Crystal, Symmetry, Case, Functional, Remark, Result
H interstitial near the amorphous Al2O3/monolayer MoS2 interface, -, "2.4 Å into the amorphous Al2O3 from interface 1, bonded to 1 O at charge +1, bonded to 1 H at charge -1", HSE06+D3(BJ), one site in one model; one charge is only metastable; its depth differs with its charge; this method missed its lab check, "thermodynamic charge transition level ε(+1/0) relative to the valence band maximum of monolayer MoS2 4.45 eV; EC − ε(+1/0) for monolayer MoS2 -2.33 eV; ε(+1/0) − E_VBM, a-Al2O3 5.10 eV; CTL (+1/0) depth below the a-Al2O3 CBM 0.34 eV"
rutile GeO2, P42/mnm, "Ni on Ge's site, net spin 0 μB at charge 0 and 1 μB at charge -1", DD-r2SCAN, "such barriers missed their lab check, and real ones can be far lower", "Marcus activation energy for electron capture by the defect in charge state 0 1.58 eV; classical hole trapping barrier from configuration-coordinate potential energy curves, defect charge -1 before capture 0.04 eV; Marcus activation energy for hole capture by the defect in charge state -1 0.03 eV"
substitutional S (for Si) at the B20-CoSi/Ru (001)/(0001) coincidence interface, -, "one solute atom per 0.96 nm², matched at 5:15 surface cells, rotated by 11.6°, Ru strained by 2.5% and -1.4%", PBEsol, "the same calculation in r2SCAN missed its lab check; an idealized interface, with no sites tried inside the Ru; the interface was relaxed in a higher electronic state; the conductor would break within itself first", "solute-induced change in the work of separation per solute atom in the Rice-Wang model, solute on the Ru side after fracture (negative = embrittling) -0.99 eV"
a-Ga-Zn-O (cation ratio Ga:Zn = 1:5), -, "O atom (bonded to 2 Ga and 1 Zn; 3.24 Å from the defect) at an O vacancy (charge +2; the missing O was bonded to 4 Zn; nearest metals Zn at 1.6 Å, Zn at 1.9 Å, Zn at 2.2 Å, Zn at 2.5 Å and Zn at 3.1 Å)", r2SCAN, "such values missed their lab check; a learned potential made the glass; includes a lasting rearrangement of the glass; the sign means little, as η is near 1", ¹⁷O quadrupole coupling constant (C_Q) 3.26 MHz; ηQ 0.91
single In adatom at an A step (with a square microfacet) of Al(111), -, -, transition-state theory on RPBE with r2SCAN+rVV10's prefactor, the same calculation in r2SCAN+rVV10 missed its lab check on barriers, hop frequency per pathway for crossing the descending step at 25 °C 5.1e+09 s⁻¹; hop frequency per pathway for crossing the descending step at 100 °C 1.5e+10 s⁻¹; hop frequency per pathway for crossing the descending step at 250 °C 4.9e+10 s⁻¹
CdTe, -, "Cl substituting for Te adjacent to As substituting for Te, charge 0", r2SCAN, -, Te Bader charge averaged over 2 atoms located 6.0 Å from the center of the defect -0.59 e; Te Bader charge averaged over 3 atoms located 6.1 Å from the center of the defect -0.60 e; Bader charge on a single Te atom at 6.9 Å from the defect centre -0.59 e; Bader charge on a single Te atom at 7.1 Å from the defect centre -0.60 e
rhombohedral ZnInGaO4, "R3m, #160", "As substituting for In, ordered model, charge +2, no free-carrier scattering, 1e20 defects/cm³", r2SCAN + T-matrix and Boltzmann transport, "this method missed its lab check on dopants that give free carriers; the defect's scattering is probably a little low; the real, disordered material conducts heat much less well", ⟨τph-def⁻¹⟩ at 0.5 THz 0.024 ns⁻¹; ⟨τph-def⁻¹⟩ at 1 THz 0.35 ns⁻¹; ⟨τph-def⁻¹⟩ at 1.5 THz 1.7 ns⁻¹; ⟨τph-def⁻¹⟩ at 2 THz 5.0 ns⁻¹
reaction of [Ir(H2O)6]³⁺ with CH2N5⁻ in water to give [Ir(CH3N5)(OH)(H2O)4]²⁺ and H2O, -, "ligand, in any protonation state: 5-aminotetrazolate", ωB97M-V/SMD//B3LYP-D4 with no outer waters, this method missed its lab check; the method's mean absolute error on like measurements is 9.3 log units, log10 of the complex formation constant at 25 °C 21.3; standard-state reaction Gibbs free energy (25 °C) -121.5 kJ mol⁻¹
a-In-Zn-O (cation ratio In:Zn = 1:5), -, "O atom (bonded to 5 Zn at 1.97 to 2.46 Å), defect-free, quenched sample 4", HSE06 on r2SCAN geometries, such values missed their lab check; a learned potential made the glass, ¹⁷O quadrupole coupling constant (C_Q) 1.84 MHz
Pd substituted at the W position in non-crystalline Ta40W35Si25, -, mean over sites, r2SCAN, a learned potential made the glass, "QB(Pd) -1.05 e; Pd Bader volume 17.6 Å³; magnetic moment of the palladium atom, m(Pd) 0 μB; nearest-neighbor distance of Pd 2.41 angstrom"
cubic MgZn7Se8, "F-43m, #216", "La substituting for Zn, an ordered alloy, on the 4b site with 4 Se neighbours at a mean 2.47 Å", r2SCAN, -, lanthanum Bader net charge at a total defect charge of +1 1.84 e
"layered hexagonal ZnO alloyed with Li and Sc (16.7% and 16.7% of the cation sublattice, respectively), flat layers imposed", -, "stress-free, one quasi-random Zn32Li8Sc8O48 cell", LDA, not checked against measurements, ΔE relative to wurtzite 26.6 meV per formula unit
"β-Si3N4(0001) with 6.0 OH and 6.0 NH per nm², after adsorbing 4.0 HCl per nm²", -, 1.50 nm² cell, RPBE//r2SCAN+rVV10, "a rebuilt layer, which a real surface needn't reach; the starting surface has a lower form", ΔE_vac vs. the unmodified surface (referenced to the potential deep in the slab) 0.21 eV
the reaction CHNH2* → CNH2* + H* on Al/Cu-terminated θ-CuAl2(101), -, -, r2SCAN+rVV10//rev-vdW-DF2, not checked against measurements, ΔE of reaction with adsorbates at infinite separation 0.38 eV
fully strained Al0.25Ga0.75N epilayer on GaN(0001), -, Al atom (bonded to 3 N at 1.87 to 1.91 Å; 1.9 Å from the defect's centre; 1.0 Å into the Al0.25Ga0.75N from the interface at the N face (000-1) of GaN) at an N vacancy (charge 0; spin moment 1 μB; 1.6 Å into the Al0.25Ga0.75N from the interface at the N face (000-1) of GaN) in a stack, PBEsol ΔSCF on HSE06 geometries, "atoms' shifts narrowly missed their lab check; one small model of the interface; the alloy is an ordered stand-in; the mean of any spin-split line; includes a move of the unpaired electrons, which photoemission may not show; the frozen core made Al's shifts 12% off in test molecules", "ΔBE (Al 2p, same atom, with defect minus without) 0.03 eV"
suspended 6-cation-layer-thick TiO2 membrane cut parallel to the (101) plane of anatase (I41/amd), -, "2×1 cell, bare, doped with 2 Y for Ti and 1 O vacancy per 39 Å² cell, dopants in the second cation layer", r2SCAN+rVV10, not checked against measurements; the k-mesh can miss a band edge, "ionization energy (IE) on the side nearer the dopant atoms 7.24 eV; energy from the valence band maximum to the vacuum level at the far face 7.70 eV; electron affinity (E_vac − EC), near-dopant face 4.49 eV; electron affinity (EA) at the face farther from the dopants 4.95 eV; calculated band gap (counting any surface states) 2.8 eV"
cubic RuTi, "Pm-3m, #221", "Ga diffusing by the vacancy mechanism, on Ru's site, paired with a vacancy of Ru", RPBE on r2SCAN geometries, not checked against measurements; an upper bound; activation energies built on it missed their lab check, migration barrier in all three dimensions 3.87 eV; energy of the highest solute–vacancy exchange transition state above the lowest-energy solute–vacancy pair 3.12 eV
a-In-Ga-O (cation ratio In:Ga = 2:1), -, "O atom (bonded to 2 In and 1 Ga at 1.92 to 2.13 Å) (the lower in coupling of 2 such), defect-free, quenched sample 3", r2SCAN, such values missed their lab check; a learned potential made the glass, ¹⁷O quadrupole coupling constant (C_Q) 4.71 MHz; ηQ 0.38
amorphous In-Ga-Zn oxide (In:Ga:Zn = 3:2:1), -, O atom (of those within 4 Å) whose 1s level changes most at interstitial H (charge -1), HSE06 on r2SCAN geometries, such values missed their lab check; a learned potential made the glass; some sites aren't minima in HSE06; some sites include a lasting rearrangement of the glass; most sites probably have a lower form, average magnitude of C_Q = e²qQ/h for ¹⁷O over the 6 sites with a bonding environment of 3 In and 1 Zn 2.31 MHz
"fluorinated w-ZnO(10-10), 11.9 F nm⁻²", -, "surface Zn atom (bonded to 2 F and O, and to F of the adsorbate; 1.1 Å below the adsorbate-free surface's top heavy atom) beside reacted WF6 (split into F5W (on O and Zn) and F (on Zn)), coverage 0.75 per nm²", r2SCAN+rVV10, "the surface is metastable, as it has a lower form; other products may be lower", minimum bond distance r_min(Zn–F) 1.90 angstrom; d_max(Zn–F) 2.00 angstrom; bond length d(Zn-O) 1.90 angstrom; Zn(surface)-F(adsorbate) bond distance 2.16 angstrom
otherwise clean GaAs(111)A-2×2, -, "reaction H2(g) + CH3* → H* + CH4(g) (exchange with a surface group; the molecule's H atom bonds to the surface group's C atom, and the rest of the molecule stays on the surface) at a surface Ga atom, a neighbouring As bears H, 1.66 nm² cell", r2SCAN+rVV10, -, "d(H–C) at the TS (bond formed) 1.47 angstrom; TS bond length of the H–H bond that is cleaved 0.99 angstrom; R(Ga-C) in the transition-state geometry, bond broken 2.21 angstrom; lower limit of the transition-state imaginary frequency 1109 cm-1"
NH3 adsorbed on the Rh(211) surface precovered with 5.6 × 10^14 Cl atoms/cm², -, 1.07 nm² cell, rev-vdW-DF2, -, closest N(ads)–Rh(surf) contact 2.13 angstrom; N–H bond length in the adsorbate 1.03 angstrom
anatase-phase TiO2 in which 1 Dy and 1 Ta replace Ti atoms in a cell of 16 formula units, -, "lowest arrangement found, stress-free, space group P1, the ideal anatase cell's axes a ≤ b", PBEsol, "the same calculation in r2SCAN+rVV10 missed its lab check; the cell is polar, so this may be a frozen ferroelectric's response", "a-axis soft-mode frequency 237 cm-1; soft-mode frequency along the b axis 228 cm-1; frequency of the soft mode polarized along c 305 cm-1; soft-mode dielectric strength normalised to the sum over all polar phonons (E ∥ a) 0.41; relative contribution of the soft mode to the lattice dielectric constant along b 0.37; soft-mode fraction of the ionic dielectric tensor component ε_ion,cc 0.22"
amorphous In-Ga-Zn oxide (In:Ga:Zn = 2:1:3), -, "O atom (bonded to 2 In and 2 Zn; 2.88 Å from the defect) at interstitial H (charge +1; as a hydroxyl; nearest metals In at 2.7 Å, In at 2.8 Å, Zn at 2.8 Å, Zn at 2.8 Å and Ga at 3.1 Å)", r2SCAN, such values missed their lab check; a learned potential made the glass; includes a lasting rearrangement of the glass, ¹⁷O quadrupole coupling constant (C_Q) -3.74 MHz; ηQ 0.38